First-principles data

Crystal & Case & Functional & Mean nearest-neighbour distance [Å] & Thickness t measured between outermost atomic centres [Å] & Minimum distance d$_{min}$ from a substitution site to any atom in the rest of the slab [Å] \\
\hline
RhNbO$_4$ & (001) film, thickness t ≈ 13 Å (ordered-cell indices), S substitution at the outermost O sites & DFT (PBEsol) & 1.995 & 13.17 & 2.235 \\